Simulation summary

1,3-butadiene adsorbed on hydroxylated α-Al2O3(0001), with 15.3 bridging OH per nm², coverage 0.73 per nm², intact | ωB97M-V//r²SCAN+rVV10 (remark: not checked against measurements) | adsorption energy, negative when adsorption is favourable -0.50 eV
gaseous Ge(vinyl)4 | PBE0-D3(BJ) | μ 0.17 D | orbital energy of the HOMO -7.58 eV | calculated H-L gap 7.02 eV | ZPVE 445.2 kJ/mol | absolute entropy at 298 K (standard state) 464 J/(mol K) | calculated harmonic wavenumber of the strongest IR absorption band 609 cm⁻¹
near-interfacial V_O (F added) in Al2O3/Si(001), 0.2 Å into the amorphous Al2O3 from interface 1, the upper (001) face of Si against Al2O3 | HISS (remark: one site in one model; not checked against measurements) | passivation reaction energy ΔE_r (products minus reactants, F2 molecules as the atom reservoir, E_F at mid-gap of Si) -3.64 eV | energy of passivation by HF with elimination of 1/2 H2 (E_F midway between the Si VBM and CBM, negative if exothermic) -0.60 eV
monoclinic gallium sesquioxide, Ge substitutional on Ga adjacent to H in an interstitial position, charge 0, at a 4-fold site of Ga, C1 symmetry, local vibrational mode: the 3rd highest of 3, a bend or wag of H across its bonds to Ge and Ga | HSE06 at r²SCAN's lattice | harm. freq. 1111 cm⁻¹
cubic nickel monoaluminide in Pm-3m, #221, vacancy-mediated migration of Au, on Al's site, paired with a vacancy of Al | r2SCAN meta-GGA | Q_Bader(Au), lowest-energy state -1.21 e | Au magnetic moment in the lowest-energy configuration 0.0 μB | relaxation volume in the lowest-energy state -2.9 Å^3 | shortest Au-Ni distance in the lowest-energy state 2.59 Å | shortest Au-Al distance in the lowest-energy state 2.69 Å
an isolated pair of neutral K and Lu atoms, lowest electronic state found, relative to the separate atoms | scalar-relativistic MP2 (remark: not checked against measurements) | interaction energy at a separation of 1 Å 138.4 eV | interaction energy at a separation of 1.1 Å 90.89 eV | interaction energy at a separation of 1.2 Å 61.60 eV | interaction energy at a separation of 1.3 Å 42.91 eV | interaction energy at a separation of 1.4 Å 30.44 eV | interaction energy at a separation of 1.5 Å 21.95 eV
bare Mo(110), reaction SiH3(NiPr2) → SiH2(NiPr2)* + H* (SiH3(NiPr2) = (diisopropylamino)silane) at a full inhibitor layer of aniline (bound by aniline → C6H6N* + ½ H2; 2.6 per nm²), less one molecule per cell,, 1.54 nm² cell, gas at 10 Pa | transition-state theory on optB88-vdW//r²SCAN+rVV10 (remark: not checked against measurements; from a constrained structure, not a true saddle; other bonds change too; the true top may be higher; with estimated vibrations) | log10 k_r (reverse reaction, k_r in s⁻¹) at 250 °C 5.0
GaEt3 adsorbed on β-Si3N4(0001) with 6.0 F and 6.0 NH per nm², coverage 0.67 per nm², intact | ωB97M-V//r²SCAN+rVV10 (remark: not checked against measurements) | adsorption energy, negative when adsorption is favourable -0.81 eV
SiH4 adsorbed on Ni-terminated δ-Ni2Si(100) (axes b < a < c) | rev-vdW-DF2 (remark: this method missed its lab check on binding energies) | ΔG_ads (harmonic approximation, 200 °C, 10 Pa) -0.58 eV | ΔG_ads (harmonic approximation, 300 °C, 10 Pa) -0.35 eV | ΔG_ads (harmonic approximation, 400 °C, 10 Pa) -0.12 eV
the reaction BHOC(CH3)(CHC(CH3)(O))* → acac* + BH* on Rh(111), acac: acetylacetonate | rev-vdW-DF2 | length of the breaking B-O bond in the transition state 2.08 Å | ν_imag of the transition state (magnitude, slab frozen) 201 cm⁻¹ | transition-state net Bader charge of the adsorbate -0.42 e | ZPE correction to the forward barrier -0.06 eV
RuO4 on trimethylsilylated α-cristobalite SiO2(101) (2.4 OSiMe3 and 2.4 OH per nm²), coverage 0.61 per nm², intact | ωB97M-V//r²SCAN+rVV10 (remark: not checked against measurements; one of several forms of this termination; at best metastable, as a reacted form is lower in r2SCAN+rVV10) | adsorption energy, negative when adsorption is favourable -0.56 eV
hexagonal cadmium monosulfide in P63mc, #186, Fe replacing Cd at the I_2 fault, (0001) plane,, charge +1 | r2SCAN meta-GGA | local magnetic moment on Fe in the site adjacent to the fault plane 3.81 μB | magnetic moment of Fe far from the fault 3.82 μB